Calculated properties

When the reaction [C2H2N3]* + Mo(CO)6 → [C2H2N3]Mo(CO)5* + CO at a full inhibitor layer of 1,2,4-triazole (bound by triazole + NH2* → C2H2N3* + NH3; 3.4 per nm²), less one molecule per cell, on amorphous Si3N4 with 4.3 NH2 and 4.3 NH per nm² (1.16 nm² cell) is calculated with r²SCAN+rVV10 (remark: one patch of a glass that a learned potential made; the slab has a lower form), the Bader charge of the reacting N atom at the transition state is -1.23 e, the Bader charge of the reacting Mo atom at the transition state is 1.44 e and the Bader charge of the reacting C atom at the transition state is 1.16 e.